Calculations on LaHfNbO₆ (P3̄1c, trigonal) with r²SCAN yield a r.m.s. amplitude of thermal vibration of La along the c-axis at T = 298 K of 0.071 angstrom, a La RMS displacement ⊥ c at 298 K of 0.097 angstrom, a r.m.s. amplitude of thermal vibration of Hf along the c-axis at T = 298 K of 0.091 angstrom, a Hf RMS displacement ⊥ c at 298 K of 0.066 angstrom, a r.m.s. amplitude of thermal vibration of Nb along the c-axis at T = 298 K of 0.087 angstrom and a Nb RMS displacement ⊥ c at 298 K of 0.066 angstrom.
With r2SCAN+U+rVV10, we obtain for CsNiCl₃ (P6₃/mmc, hexagonal) a r.m.s. amplitude of thermal vibration of Cs along the c-axis at T = 298 K of 0.170 angstrom, a Cs RMS displacement ⊥ c at 298 K of 0.139 angstrom, a r.m.s. amplitude of thermal vibration of Ni along the c-axis at T = 298 K of 0.107 angstrom, a Ni RMS displacement ⊥ c at 298 K of 0.119 angstrom, a r.m.s. amplitude of thermal vibration of Cl along the c-axis at T = 298 K of 0.125 angstrom and a Cl RMS displacement ⊥ c at 298 K of 0.129 angstrom.
Calculations on ScCuGe (P6̄2m, hexagonal) with r²SCAN yield a r.m.s. amplitude of thermal vibration of Sc along the c-axis at T = 298 K of 0.073 angstrom, a Sc RMS displacement ⊥ c at 298 K of 0.076 angstrom, a r.m.s. amplitude of thermal vibration of Cu along the c-axis at T = 298 K of 0.096 angstrom, a Cu RMS displacement ⊥ c at 298 K of 0.084 angstrom, a r.m.s. amplitude of thermal vibration of Ge along the c-axis at T = 298 K of 0.067 angstrom and a Ge RMS displacement ⊥ c at 298 K of 0.074 angstrom.
With r2SCAN+U, we obtain for Fe(SeO₃)F (P2₁/c, monoclinic) an rms displacement u_rms of O along [100] at T = 298 K of 0.107 angstrom, a root-mean-square displacement of oxygen atoms along b at 298 K of 0.113 angstrom, a r.m.s. amplitude of thermal vibration of O along the c-axis at T = 298 K of 0.095 angstrom, an rms displacement u_rms of F along [100] at T = 298 K of 0.092 angstrom, a root-mean-square displacement of fluorine atoms along b at 298 K of 0.101 angstrom and a r.m.s. amplitude of thermal vibration of F along the c-axis at T = 298 K of 0.112 angstrom.